DFT results

Compound; Case; Theory; Remark; Intrinsic-atomic-orbital (IAO) charge of N (ground state) [e]
SiO2 on the Si3N4 substrate; "N atom (bonded to 3 Si at 1.70 to 1.79 Å; 3.3 Å from the defect's centre; 3.7 Å into the amorphous Si3N4 from the interface) at an N vacancy (charge 0; spin moment 1 μB; 5.8 Å into the amorphous Si3N4 from the interface) in a stack"; hybrid DFT (HSE06); "one small model of the interface; atoms move off their sites"; -1.13